Computed values

crystal & system & theory & remark & result \\
\hline
bare a-InGaZnO$_4$ & Si atom (in Cl5Si2; bonded to 3 Cl and Si) of reacted Si2Cl6 (split into Cl5Si2 (on O and Zn) and Cl (on Ga)), adsorbed at an areal density of 0.86/nm² & HSE06 ΔSCF on r2SCAN+rVV10 geometries & not checked against measurements; one small patch, and a learned potential made the glass; other products may be lower & Si 2p3/2 core-level shift with respect to Si bound to 3 Cl and another Si in gaseous Si$_2$Cl$_6$ -0.24 eV \\
H-terminated Si(100)-(2×1) (one H per dimer atom) & Si atom (bonded to 3 H) of intact adsorbed SiH2, adsorbed at an areal density of 0.85/nm² & PBEsol ΔSCF on r2SCAN+rVV10 geometries & not checked against measurements; at best metastable, as a reacted form is lower & ΔE$_B$(Si 2p3/2) relative to Si bound to 2 H in SiH$_2$(g) -4.15 eV \\
β-Si$_3$N$_4$(0001) surface with 6.0 NH$_2$ and 6.0 NH groups per nm² & Si atom (in ClH3NSi; bonded to H, N and Cl, and to N of the surface) of the adsorbed product of the step N-SiHCl2* + NH3 → N-SiHCl(NH2)* + HCl (earlier: SiHCl3 binds at N-H and loses Cl as HCl), adsorbed at an areal density of 0.67/nm² & HSE06 ΔSCF on r2SCAN+rVV10 geometries & not checked against measurements; the product may have lower forms & Si 2p3/2 binding energy shift vs. gaseous SiHCl$_3$ (reference Si bonded to H and 3 Cl) -3.46 eV \\
amorphous SiO2 with 4.1 OH per nm² & Si atom (in a molecule with no bond to the surface; bonded to 3 O and C) of intact adsorbed (3-aminopropyl)triethoxysilane, coverage 0.69 per nm² & PBEsol ΔSCF on r2SCAN+rVV10 geometries & not checked against measurements; one small patch, and a learned potential made the glass; the surface is metastable, as it has a lower form & core-level Si 2p3/2 binding-energy shift (relative to Si bonded to 3 O and C in gaseous APTES) 0.71 eV \\
O-precovered Ru(0001) (0.25 ML, hcp sites, 2×2) & Si atom (bonded to 3 H and N, and to Ru of the surface) of intact adsorbed SiH3(NiPr2), adsorbed at an areal density of 0.99/nm² & RPBE ΔSCF on r2SCAN+rVV10 geometries & not checked against measurements; at best metastable, as a reacted form is lower & vacuum-referenced Si 2p3/2 BE shift (adsorbate-free substrate's work function added) from the gas-phase SiH$_3$(NiPr$_2$) value for Si with bonds to 3 H and N -0.77 eV \\
bare (0001) surface of α-Al$_2$O$_3$ & Si atom (in C3H9Si; bonded to 3 C, and to O of the surface) of the adsorbed product of the step SiMe3Cl → SiMe3* + Cl*, adsorbed at an areal density of 0.73/nm² & r2SCAN ΔSCF on r2SCAN+rVV10 geometries & not checked against measurements; the product may have lower forms & ΔE$_B$(Si 2p3/2) relative to Si bound to one Cl and 3 C in gaseous (CH3)3SiCl -0.99 eV; initial-state part of the Si 2p3/2 shift (relative to Si bonded to 3 C and Cl in gaseous SiMe3Cl) -0.13 eV; final-state (screening) part of the Si 2p3/2 shift (relative to Si bonded to 3 C and Cl in gaseous SiMe3Cl) -0.86 eV \\
bare Ir(111) slab & Si atom (bonded to N and 3 C) of intact adsorbed SiMe3(NMe2), adsorbed at an areal density of 0.98/nm² & PBEsol ΔSCF on r2SCAN+rVV10 geometries & not checked against measurements & core-level Si 2p3/2 binding-energy shift (relative to Si bonded to N and 3 C in gaseous SiMe3(NMe2), after adding the adsorbate-free surface's work function) 0.49 eV \\
pristine TiN (100) facet & Si atom (bonded to 3 Cl, and to Ti of the surface) of intact adsorbed Si2Cl6, adsorbed at an areal density of 0.86/nm² & PBEsol ΔSCF on r2SCAN+rVV10 geometries & not checked against measurements; partly dissociated, with a bond stretched by over 18% & vacuum-referenced Si 2p3/2 binding-energy shift (work function of the adsorbate-free surface added) vs. gas-phase Si$_2$Cl$_6$ (Si bonded to 3 Cl and Si) -4.49 eV \\